r2SCAN+D3(BJ)+SOC gives the (11-20) surface of TiHf2SiC4 (P3m1) (8.5 Å film) (remark: doubtful: it includes the strain energy of another functional's geometry) a surface energy γ of 1.9 J/m^2.

DD-r2SCANH gives neutral antisite chlorine on the astatine sublattice in La2Cl5At (Pm) (32-atom cell) a calculated maximum bandgap in the neighbourhood of the Fermi energy of 5.176 eV and a calculated energy gap between occupied and unoccupied states of 5.176 eV.

HSE06 hybrid DFT gives the (001) surface of NiEuSi2 (Cmcm) (6.0 Å film) (remark: not the ground state) a magnetization M of 1.8 μB per atom.

r2SCAN meta-GGA predicts that a neutral vacancy on the cesium sublattice in Cs4O5At (I4) (30-atom cell, from the pure elements) has an energy of formation of 2.8 eV.